Relaxed structures from a DFT study of the reaction O-Zr(NEtMe)3* → O-ZrH(NEtMe)2* + MeN=CHMe (β-hydride elimination; following O-H* + Zr(NEtMe)4 → O-Zr(NEtMe)3* + HNEtMe; the grafted Zr is bonded to one O and one OH of the surface) on α-cristobalite SiO2(101) with 4.9 single silanols per nm²

They can include metastable forms, forms that only their symmetry keeps from distorting, and reference structures, such as a clean host or a free molecule. Many lattices were held, and may come from another functional. Learned potentials proposed many of the starting structures, and made any amorphous part.

A slab (6 C, 32 H, 2 N, 64 O, 32 Si and 1 Zr atoms), relaxed in r2SCAN+rVV10 with the first 40 atoms held:
137
Lattice="12.8567 0 0 -2.0524 12.6918 0 0 0 25" pbc="T T F"
H 7.08 2.814 6
H 3.353 5.987 6
H -0.375 9.16 6
H 8.755 12.333 6
H 1.73 0.184 6.474
H 10.859 3.357 6.474
H 7.132 6.53 6.474
H 3.405 9.703 6.474
O 5.86 1.102 7.332
O 2.133 4.275 7.332
O 11.262 7.448 7.332
O 7.535 10.621 7.332
Si 6.589 2.542 7.355
Si 2.862 5.715 7.355
Si -0.866 8.888 7.355
Si 8.264 12.061 7.355
Si 2.254 0.294 7.843
O 9.266 0.518 7.774
Si 11.383 3.467 7.843
O 5.539 3.691 7.774
Si 7.656 6.64 7.843
O 1.812 6.864 7.774
Si 3.929 9.813 7.843
O 10.942 10.037 7.774
O 0 2.816 7.898
O 9.129 5.989 7.898
O 5.402 9.162 7.898
O 1.675 12.335 7.898
Si 5.232 0.017 8.345
O 2.383 1.84 8.29
Si 1.505 3.19 8.345
O 11.512 5.013 8.29
Si 10.634 6.363 8.345
O 7.785 8.186 8.29
Si 6.907 9.536 8.345
O 4.058 11.358 8.29
O 7.806 2.577 8.414
O 4.078 5.75 8.414
O 0.351 8.923 8.414
O 9.48 12.096 8.414
Si 9.107 1.719 8.855
O 10.409 2.675 8.866
Si 5.38 4.894 8.85
O 6.68 5.852 8.865
Si 1.652 8.063 8.85
O 2.953 9.022 8.866
Si 10.779 11.238 8.852
O -0.774 12.192 8.867
O 5.225 0.668 9.822
O 1.528 3.821 9.831
O 10.665 7.015 9.819
O 6.917 10.192 9.822
O 5.203 4.317 10.348
O 1.473 7.443 10.331
O 10.559 10.661 10.345
O 8.93 1.145 10.359
O 9.216 5.341 11.223
O 5.449 8.545 11.232
Si 4.554 0.452 11.274
O 0.088 2.161 11.27
Si 0.866 3.583 11.279
Si 9.992 6.763 11.257
Si 6.253 9.948 11.267
O 1.712 11.732 11.263
O 3.57 1.677 11.635
O -0.157 4.795 11.602
O 8.962 7.961 11.591
O 5.243 11.156 11.635
Si 9.415 1.365 11.891
Si 5.687 4.555 11.875
Si 1.946 7.692 11.861
Si 11.069 10.847 11.872
O 7.154 3.935 12.137
O 3.416 7.084 12.147
O -0.323 10.207 12.058
O 10.878 0.743 12.157
O 5.82 6.128 12.221
O 2.07 9.267 12.163
O 9.531 2.93 12.264
O -1.659 12.41 12.263
O 5.751 0.485 12.368
Si 12.433 1.104 12.396
O 2.013 3.622 12.419
Si 8.701 4.31 12.371
O 11.149 6.787 12.388
Si 4.96 7.485 12.366
O 7.42 9.956 12.389
Si 1.215 10.629 12.356
Si -0.381 5.929 12.74
Si 8.738 9.083 12.739
Si 5.01 12.321 12.73
O 8.352 0.59 12.843
Si 3.362 2.802 12.796
O 4.627 3.812 12.835
O 0.889 6.928 12.823
O 10.016 10.069 12.831
O 8.937 5.007 13.828
O 5.2 8.158 13.834
O 1.464 11.203 13.822
O -0.197 1.758 13.872
H 6.118 8.137 14.145
H 0.711 1.74 14.207
O 3.064 2.156 14.245
H 9.846 4.963 14.161
O -0.733 5.228 14.17
O 8.375 8.361 14.156
O 4.631 11.643 14.185
H 8.752 7.486 14.315
H -0.286 4.4 14.381
H 5.003 10.775 14.397
H 3.798 1.713 14.751
H 2.678 8.42 14.895
H -1.089 10.537 15.211
H 1.935 0.148 15.258
H 10.532 11.786 15.435
H 4.866 0.868 15.483
Zr 2.446 11.668 15.487
C -1.462 11.301 15.9
C 2.473 8.263 15.959
H 2.443 7.185 16.133
H 1.483 8.673 16.185
C -0.371 12.326 16.194
H 4.524 8.482 16.587
N 3.567 10.352 16.551
N 0.854 11.75 16.744
C 3.541 8.931 16.806
H 11.047 10.804 16.809
H 1.299 0.412 16.876
H 5.558 10.897 17.08
H 4.383 12.209 17.111
C 4.509 11.127 17.322
H 3.347 8.747 17.878
C 0.704 11.262 18.098
H -0.021 10.438 18.168
H 4.37 11.001 18.407
H 1.662 10.891 18.469
H 0.36 12.059 18.774

A slab (6 C, 32 H, 2 N, 64 O, 32 Si and 1 Zr atoms), relaxed in r2SCAN+rVV10 with the first 40 atoms held:
137
Lattice="12.8567 0 0 -2.0524 12.6918 0 0 0 25" pbc="T T F"
H 7.08 2.814 6
H 3.353 5.987 6
H -0.375 9.16 6
H 8.755 12.333 6
H 1.73 0.184 6.474
H 10.859 3.357 6.474
H 7.132 6.53 6.474
H 3.405 9.703 6.474
O 5.86 1.102 7.332
O 2.133 4.275 7.332
O 11.262 7.448 7.332
O 7.535 10.621 7.332
Si 6.589 2.542 7.355
Si 2.862 5.715 7.355
Si -0.866 8.888 7.355
Si 8.264 12.061 7.355
Si 2.254 0.294 7.843
O 9.266 0.518 7.774
Si 11.383 3.467 7.843
O 5.539 3.691 7.774
Si 7.656 6.64 7.843
O 1.812 6.864 7.774
Si 3.929 9.813 7.843
O 10.942 10.037 7.774
O 0 2.816 7.898
O 9.129 5.989 7.898
O 5.402 9.162 7.898
O 1.675 12.335 7.898
Si 5.232 0.017 8.345
O 2.383 1.84 8.29
Si 1.505 3.19 8.345
O 11.512 5.013 8.29
Si 10.634 6.363 8.345
O 7.785 8.186 8.29
Si 6.907 9.536 8.345
O 4.058 11.358 8.29
O 7.806 2.577 8.414
O 4.078 5.75 8.414
O 0.351 8.923 8.414
O 9.48 12.096 8.414
Si 9.109 1.721 8.849
Si 1.649 8.063 8.849
Si 10.78 11.239 8.848
O 10.409 2.678 8.866
Si 5.377 4.892 8.855
O 6.68 5.848 8.866
O 2.953 9.019 8.868
O -0.773 12.192 8.867
O 5.265 0.68 9.815
O 1.549 3.831 9.824
O 10.644 7.003 9.828
O 6.909 10.146 9.844
O 8.947 1.132 10.348
O 1.432 7.46 10.331
O 10.564 10.662 10.338
O 5.181 4.319 10.352
O 0.103 2.154 11.222
O 1.806 11.657 11.178
Si 4.593 0.405 11.252
Si 0.89 3.57 11.268
O 9.202 5.362 11.276
Si 9.999 6.771 11.288
O 5.491 8.498 11.341
Si 6.3 9.897 11.316
O 3.564 1.585 11.628
O -0.13 4.774 11.609
O 8.999 7.985 11.649
O 5.286 11.114 11.683
Si -1.745 10.862 11.848
Si 9.455 1.373 11.868
Si 5.679 4.502 11.885
Si 1.946 7.655 11.852
O -0.277 10.211 11.996
O 10.914 0.742 12.137
O 7.151 3.869 12.084
O 3.409 7.011 12.053
O 9.563 2.938 12.225
O 2.098 9.222 12.215
O -1.6 12.426 12.228
O 5.798 6.059 12.295
Si 1.259 10.607 12.295
O 5.775 0.441 12.367
Si 12.47 1.106 12.364
O 2.039 3.571 12.406
Si 8.681 4.287 12.376
O 11.181 6.767 12.392
Si 4.931 7.417 12.424
O 7.474 9.943 12.424
Si 5.065 12.322 12.722
O 8.389 0.609 12.826
Si 3.362 2.714 12.782
O 4.647 3.698 12.836
Si -0.363 5.898 12.753
O 0.906 6.903 12.839
Si 8.82 9.114 12.805
O 10.087 10.115 12.843
O 1.503 11.268 13.734
O -0.141 1.78 13.829
O 8.806 4.898 13.873
O 5.148 7.977 13.925
H 0.77 1.733 14.157
O 3.029 2.039 14.214
H 9.694 5.096 14.197
O -0.684 5.185 14.18
O 4.727 11.714 14.226
H -0.378 4.277 14.296
O 8.7 8.478 14.286
H 4.527 8.568 14.401
H 7.948 7.9 14.454
H 5.18 10.898 14.49
H 3.663 1.421 14.653
H 6.34 1.46 14.745
H 1.382 8.962 15.076
H -0.845 10.105 15.079
H -1.005 8.348 15.211
H 3.864 9.758 15.386
Zr 2.606 11.267 15.37
C 5.896 1.576 15.734
C -0.645 9.245 15.723
H 5.471 2.589 15.779
N 4.848 0.58 15.958
C 0.843 9.134 16.022
H 6.706 1.522 16.471
H 1.054 8.242 16.631
H -1.232 9.36 16.638
N 1.412 10.314 16.691
H 3.481 1.932 16.822
H 3.153 0.24 17.146
C 3.966 0.974 17.069
C 1.077 10.388 18.095
H 0.002 10.549 18.255
C 4.672 1.105 18.413
H 5.386 1.931 18.41
H 1.354 9.46 18.616
H 1.607 11.212 18.576
H 5.221 0.191 18.661
H 3.947 1.296 19.209
